DFT results

The point defect As_O in monoclinic HfO₂ (space group P2₁/c, No. 14) (O site, CN = 3 (Hf), d_avg = 2.08 Å, M = 1 μB (q = 0), 0 μB (q = -1)) was studied in HISS + one-dimensional multiphonon theory with HSE06 coupling (remark: one charge is never the lowest (negative U); such values missed their lab check badly, and real capture can be far faster), where its direct non-radiative multiphonon capture cross-section for electrons at 300 K, defect initially in charge state 0 equals 1.4e-20 cm². The Hᵢ-Ag_Si associate in diamond cubic Si (total magnetic moment 2 μB for q = 0 and 1 μB for q = -1) was studied in HISS + one-dimensional multiphonon theory with HSE06 coupling (remark: the spin is unsure; from an extrapolated curve; such values missed their lab check badly, and real capture can be far faster), where its direct non-radiative multiphonon capture cross-section for electrons at 300 K, defect initially in charge state 0 equals 6.9e-19 cm².